DFT results

Q: What does DFT-HSE06 give for orthorhombic NiMgO<sub>2</sub> (Pmmm, no. 47) (-1.5% uniaxial strain parallel to [001])?
A: The frequency of the highest optical mode at Γ in the computed cell is 592.2 cm-1, the maximum atom-resolved spin moment is 1.685 μB, the energy relative to the unstrained structure is 2.091 meV atom⁻¹ and the uniaxial stress (tension positive) is -5.025 GPa.

Task: estimate the BEEF-vdW result for orthorhombic Al<sub>3</sub>GaN<sub>3</sub>P (Amm2, no. 38) (pressurized to 10 GPa).
Answer: computed E<sub>gap</sub> 0.00 eV

Task: estimate the rVV10 result for rhombohedral Ge<sub>4</sub>SF<sub>6</sub> (R3, no. 146) (pressurized to 1.5 GPa).
Answer: volume 16.3 A^3/atom

Task: estimate the optB88-vdW result for orthorhombic Ca<sub>4</sub>Cu<sub>4</sub>As<sub>2</sub>BiSb (Imm2, no. 44).
Answer: volume 22.7 A^3/atom

Task: estimate the DFT-PBEsol result for RuCu8 (I4/mmm) (at 9 GPa) (remark: without LO-TO splitting).
Answer: highest phonon wavenumber at q = 0 (without LO–TO splitting) 264 cm-1

Q: What does r2SCAN+D3(BJ) give for K2AcLaTe4 (P2/m) (remark: doubtful)?
A: The m<sub>e</sub>* is 0.54 m₀.

Q: What does DFT-PBEsol give for monoclinic strontium tungstate (SrWO<sub>4</sub>) (P2/c, no. 13)?
A: The elastic-constant Debye temperature T<sub>D</sub> is 331.6 K.

Task: estimate the AM05 result for A15 V3Ga (Pm-3n).
Answer: computed E<sub>gap</sub> 0.00 eV
As measured, it has a band gap of 0 eV (β, Cr3Si type, a metal, no gap).

Task: estimate the revPBE0+SOC result for HfGe3Si2N8 (R3m).
Answer: computed minimum direct band gap 3.698 eV

Q: What does MACE-MPA-0 (machine-learned potential) give for orthorhombic IrV<sub>5</sub> (Cmmm, no. 65) (remark: without LO-TO splitting)?
A: The highest phonon wavenumber at q = 0 (without LO–TO splitting) is 260 cm-1.

Q: What does DFT-PBEsol give for monoclinic AuKICl (Cm, no. 8)?
A: The computed E<sub>gap</sub> is 3.02 eV.

Q: What does PET-OMat-S (machine-learned potential) give for Sn7Ge4Si (P3m1) (remark: without LO-TO splitting)?
A: The highest phonon wavenumber at q = 0 (without LO–TO splitting) is 305 cm-1.

Task: estimate the SOGGA result for cubic In<sub>5</sub>Mg<sub>3</sub>Ni<sub>4</sub> (P-43m, no. 215).
Answer: electronic DOS in a window of about ±0.4 eV centered on the Fermi energy 0.521 states/eV per atom

Q: What does HISS give for monoclinic B<sub>4</sub>AsP<sub>3</sub> (Cm, no. 8)?
A: The m<sub>e</sub>* is 0.32 m₀.

Task: estimate the vdW-DF result for rhombohedral Cd<sub>2</sub>Pb<sub>3</sub>S<sub>3</sub>Te<sub>2</sub> (R3m, no. 160).
Answer: m<sub>e</sub>* 0.20 m₀

Q: What does DFT-PBEsol give for monoclinic HZO (HfZrO<sub>4</sub>) (Pc, no. 7) (-0.5% isotropic strain within the (001) plane)?
A: The minimum optical phonon frequency ω<sub>min</sub> at the Γ point (imaginary modes negative) is 128.6 cm-1, the average ε<sub>∞</sub> is 5.333 and the directionally averaged long-wavelength refractive index is 2.309.

Task: estimate the CHGNet 0.3.0 (machine-learned potential) result for trigonal Ti<sub>6</sub>O (P-31m, no. 162) (-2% uniaxial strain parallel to [11-20]).
Answer: minimum optical phonon frequency ω<sub>min</sub> at the Γ point (imaginary modes negative) -115.3 cm-1

Task: estimate the DD-RSH-CAM result for tetragonal Pb<sub>4</sub>S<sub>2</sub>SeTe (P4mm, no. 99).
Answer: computed E<sub>gap</sub> 0.61 eV

Q: What does DFT-PBEsol give for tetragonal PdRh<sub>3</sub>Y<sub>4</sub> (P4/mmm, no. 123)?
A: The bulk elastic modulus is 115 GPa.

Task: estimate the BLYP result for cubic Nb6VPt (#200).
Answer: electronic DOS in a window of about ±0.2 eV centered on the Fermi energy 1.457 states/eV per atom

Task: estimate the DFT-r2SCAN result for monoclinic Na<sub>5</sub>KH<sub>4</sub>F<sub>2</sub> (Cm, no. 8).
Answer: density ρ 1.879 g/cm³, average nearest-neighbour interatomic distance 2.366 Å, length of lattice vector a 17.89 Å, b 3.426 Å, cell parameter along the c axis 5.993 Å and β (conventional cell) 109.4 °

Task: estimate the DFT (LDA) result for rhombohedral RhAgSe<sub>2</sub> (R-3m, no. 166).
Answer: electronic DOS in a window of about ±0.2 eV centered on the Fermi energy 0.391 states/eV per atom and mean magnitude of the group velocity on the Fermi surface 3.394 10⁵ m/s

Task: estimate the mBEEF result for monoclinic Ag<sub>3</sub>CdPt<sub>6</sub> (Pm, no. 6) (+2.25% isotropic strain within the (010) plane).
Answer: electronic DOS in a window of about ±0.2 eV centered on the Fermi energy 0.611 states/eV per atom

Q: What does vdW-DF3-opt1 give for tetragonal GaHg<sub>2</sub>AgSe<sub>4</sub> (I-42m, no. 121)?
A: The computed E<sub>gap</sub> is 0.00 eV.